First-principles data

compound; space group; system; theory; remark; result; expt.
LaNaO6Sn2; Fm-3m; under 10 GPa; mBJ; doubtful; hole effective mass m_h* harmonically averaged over directions 1.264 m₀; -
AlGaN3Y; P3m1; lattice fixed to that of ScGaAlN3; DFT-PBE; -; hole effective mass m_h* harmonically averaged over directions 0.938 m₀; -
Pb2BiNbO6; Amm2; -2% biaxial strain in the (010) plane; optB86b-vdW; -; hole effective mass m_h* harmonically averaged over directions 0.670 m₀; -
Cl3CsCu2; Cmcm; -; DFT-PBE; doubtful; hole effective mass m_h* harmonically averaged over directions 3.796 m₀; -
corundum-type In2O3; R-3c; -; MS2; doubtful; hole effective mass m_h* harmonically averaged over directions 1.634 m₀; -
Sc2SSeTe; R3m; -; PBE+D3(BJ); -; hole effective mass m_h* harmonically averaged over directions 0.254 m₀; -
O5SbTa; I4mm; under 10 GPa; LAK; doubtful; hole effective mass m_h* harmonically averaged over directions 1.463 m₀; -
PbTe2Zn; P3m1; -; DFT-PBE; -; hole effective mass m_h* harmonically averaged over directions 0.429 m₀; -
WMo3S3Se5; P3m1; +2.4% biaxial strain in the (0001) plane; GFN1-xTB (tight binding); -; "hole effective mass m_h* harmonically averaged over directions 1.193 m₀; strain energy per atom 11.52 meV/atom; average in-plane stress (tensile positive) 3.918 GPa"; -
AlInN2; P4/mmm; -; SCAN; -; hole effective mass m_h* harmonically averaged over directions 0.426 m₀; -
Li2O6WZr; R3; biaxial ε_∥ = -4.5%, (0001) plane; DFT-PBE; -; "hole effective mass m_h* harmonically averaged over directions 1.737 m₀; strain energy per atom 32.97 meV/atom; average in-plane stress (tensile positive) -10.97 GPa"; -
MoO8TaV; Cm; ε_[001] = -1%, uniaxial; DFT-r2SCAN; -; "hole effective mass m_h* harmonically averaged over directions 2.280 m₀; strain energy per atom 0.538 meV/atom; tension-positive uniaxial stress -1.306 GPa"; -
4H-ZnS; P63mc; +1.5% biaxial strain in the (0001) plane, other dimensions held; PBEsol+U; -; hole effective mass m_h* harmonically averaged over directions 0.395 m₀; unstrained ZnS (phase not stated): hole mass 0.58 m_e (300 K, zincblende and wurtzite not distinguished)
O3-CrNaO2; -; lattice fixed to that of NaGaO2; DFT-PBEsol; -; "hole effective mass m_h* harmonically averaged over directions 3.932 m₀; maximum atom-resolved spin moment 2.831 μ_B"; -
CdPb3Se4; C2/m; biaxial ε_∥ = +1.5%, (100) plane; DFT-r2SCAN; -; "hole effective mass m_h* harmonically averaged over directions 0.257 m₀; strain energy per atom 2.655 meV/atom; average in-plane stress (tensile positive) 1.056 GPa"; -
GaAl3P2As2; P3m1; -; DFT (LDA); -; hole effective mass m_h* harmonically averaged over directions 0.230 m₀; -